Simulation summary

| Compound | Case | Theory | Remark | Result |
|---|---|---|---|---|
| zinc blende AlN with Zn on 8.33% of the cation sites and Hf on 8.33% of the cation sites | stress-free, one quasi-random Al40Zn4Hf4N48 cell | r²SCAN+rVV10 | - | mean Bader charge on Al atoms 2.49 e; mean Bader charge on Hf atoms 2.29 e; mean Bader charge on Zn atoms 1.06 e; mean Bader charge on N atoms -2.35 e |
| 180° ferroelectric domain wall parallel to (100) in the polar orthorhombic (Pca2_1) phase of HfO2 | with the tetragonal pattern kept and the polar layers in register | HSE06 on r²SCAN+rVV10 geometries | not checked against measurements | DW energy 218.3 mJ/m²; barrier for the whole wall to move one step, with oxygen staying in its cation tetrahedron 119.6 mJ/m² |